Computed values

an unsupported 6-cation-layer ZrO2 (-111) slab cleaved from the monoclinic P21/c phase (clean surfaces, co-doped with 1 Al_Zr and 1 F_O in a 44 Å² lateral cell, dopants in the second cation layer) was studied in one-shot HSE06 on r2SCAN+rVV10 orbitals and geometries (remark: the same calculation in r2SCAN+rVV10 missed its lab check), where its E_seg (referenced to the film center, negative if favorable) equals -0.267 eV per Al.